gaseous MgI(OH), name: hydroxoiodomagnesium by ωB97M-V without VV10//ωB97X-D3(BJ) (remark: not checked against measurements) -> mean static electronic polarizability 9.15 Å³
bare Mo(110), bis(tert-butylimido)bis(dimethylamido)molybdenum adsorbed on a full inhibitor layer of (dimethylamino)trimethylsilane (bound by SiMe3(NMe2) → SiC5H14N* + ½ H2; 2.0 per nm²), 1.54 nm² cell by r²SCAN+rVV10 (remark: not checked against measurements; includes a rearrangement of the surface; the inhibitors move aside, over an unknown barrier) -> molecular adsorption energy (negative if bound) -1.30 eV
CHf [Fm3̄m], copper hopping between interstitial positions by r²SCAN (remark: not checked against measurements) -> migration barrier (in all three dimensions) 1.49 eV, solution energy at the highest saddle (against bulk Cu) 6.94 eV
an O vacancy in amorphous InGaZnO4 of low density (5.53 g/cm³), mean over samples by DD-PBE0 + transition-state theory with r²SCAN prefactors (remark: a learned potential made the glass; not checked against measurements) -> log10 of the defect's diffusivity in cm²/s (charge +2, at 100 °C) -20.7, log10 of the defect's diffusivity in cm²/s (charge +2, at 200 °C) -16.7, log10 of the defect's diffusivity in cm²/s (charge +2, at 300 °C) -14.1, log10 of the defect's diffusivity in cm²/s (charge +2, at 400 °C) -12.2
SiBrN(CH₃)₂* → N(CH₃)₂* + SiBr* on Si-terminated Mo₃Si(110) by r²SCAN+rVV10//rev-vdW-DF2 (remark: not checked against measurements) -> reaction energy (each species adsorbed separately) 0.32 eV
a parallel bilayer of H-WTe2 on H-MoTe2 in AbA AbA stacking, sites lettered from the bottom, anions in capitals, strained to a common lattice by optB86b-vdW (remark: not checked against measurements; sensitive to the choice of valence shells) -> energy relative to AbA BcB stacking 87.87 meV per unit cell, interlayer spacing between the facing atomic planes 4.174 Å
the reaction HCOOH* → CHOH* + O* on Ir(111) precovered with 11.6 F per nm², 1.03 nm² cell by r²SCAN+rVV10//rev-vdW-DF2 (remark: not checked against measurements) -> reaction energy (each species adsorbed separately) 0.38 eV
fragmentation of surface-bound Al(CH₃CH(CH₂)CH₃)3Cl into Al(CH₃CH(CH₂)CH₃)2Cl and CH₃CH(CH₂)CH₃ adsorbates on the (110) face of RhAl with a mixed aluminum–rhodium top layer by RPBE//rev-vdW-DF2 (remark: this method puts whole depositions too far uphill; an adsorbate has partly split) -> reaction energy (each species adsorbed separately) -0.71 eV
cassiterite (O₂Sn), Ti_Sn defect, charge +1, spin 1/2, about C2v symmetry, nucleus: Sn with 6 O at 2.06 to 2.09 Å, 4.2 Å from the atom with the most spin, mean of 4 alike by PBEsol on HSE06 geometries -> net spin on the atom (in its Voronoi cell) -0.001 electrons
Ru [Fm-3m], Hf on Ru's site at the intrinsic stacking fault on (111) by r²SCAN (VASP) -> relaxation volume (far from the fault) 7.0 Å³
amorphous mixed oxide of indium, gallium and zinc in the atomic proportions 2:1:1, O atom (bonded to 3 In and 1 Zn; 3.22 Å from the defect) at interstitial H (charge -1; as a hydroxyl; nearest metals In at 2.7 Å, In at 2.8 Å, In at 2.9 Å, Ga at 2.9 Å and Ga at 2.9 Å) by r²SCAN (remark: not checked against measurements; a learned potential made the glass; metals trap two of the electrons, and in HSE06 such forms are almost never as stable as charge +1; includes a lasting rearrangement of the glass; without the cell's charged background, about 0.2 eV higher per unit of positive charge; with the core hole its sign may differ) -> initial-state O 1s binding-energy shift (relative to its element's mean in the defect-free film) -0.19 eV, initial-state O 1s binding-energy shift (relative to the same atom without the defect) 0.00 eV
freestanding ZrO₂ membrane with (001) faces and 12 cation layers, derived from the polar oIII polymorph (Pca2_1), polar along c, each face carrying 2 H₂O per 27 Å² cell, with 1 H⁺ fewer on the positive face and 1 more on the negative face by LDA on r²SCAN+rVV10 geometries (remark: not checked against measurements) -> surface energy (mean of both faces, relative to the crystal and free H2O at 0 K) -0.6 J/m², energy relative to the bulk monoclinic (P21/c) phase and free H2O at 0 K -43.1 meV per cation, energy of the crystal that it was cut from relative to the bulk monoclinic (P21/c) phase 40.1 meV per cation
Si, Hf_Si defect, charge state 0, optimized geometry with off-center Hf by r²SCAN -> displacement of Hf from the lattice site 0.76 Å
hydroxylated wurtzite ZnO(0001), with 5.6 bridging OH per nm², surface Zn atom (bonded to 3 O, and to S of the adsorbate; 1.1 Å below the adsorbate-free surface's top heavy atom) beside reacted H2S (split into SH (on Zn) and H (on O)), coverage 0.92 per nm² by r²SCAN+rVV10 (remark: the slab has an unscreened polarization field; other products may be lower) -> shortest bond length Zn-O 2.00 Å, longest bond length Zn-O 2.02 Å, bond length Zn-S (to the adsorbate) 2.30 Å
rock salt AlN with Dy on 8.33% of the cation sites, stress-free, one quasi-random Al44Dy4N48 cell by LDA (remark: the same calculation in r2SCAN+rVV10 missed its lab check) -> energy relative to the wurtzite phase 243.4 meV per formula unit
atomic O adsorbed on 4H-SiC(000-1), with one H on each top C atom, coverage 1.02 per nm², reacted: OH (with H from the surface, on C) by ωB97M-V//r²SCAN+rVV10 (remark: not checked against measurements; other products may be lower) -> reactive adsorption energy from the gas (negative if exothermic) -3.86 eV